Simulation summary

We ran DFT (r2SCAN) on the (010) surface of orthorhombic TiNb2N3 (space group Cmcm, No. 63) (15.3 Å thick film) and found that its surface energy σ is 2.22 J m-2.
We ran revPBE on the (110) surface of orthorhombic MnCoPd2 (space group Pmmm, No. 47) (6.7 Å thick film) (remark: doubtful: it includes the strain energy of another functional's geometry) and found that its surface energy σ is 1.27 J m-2.